Calculated properties

formula & space group & functional & result \\
\hline
MgCdHg$_{3}$S$_{5}$ & R3m & PET-MAD-S 1.6 (machine-learned potential) & volume 25 Å3/atom \\
Sc$_{5}$Y$_{3}$N$_{8}$ & P4mm & r²SCAN & E$_{f}$ -2.0 eV atom⁻¹ \\